Computed values

Zr$_{7}$N$_{8}$ in P$\bar{1}$, No. 2
functional: OFR2
enthalpy of formation: -1.88 eV/atom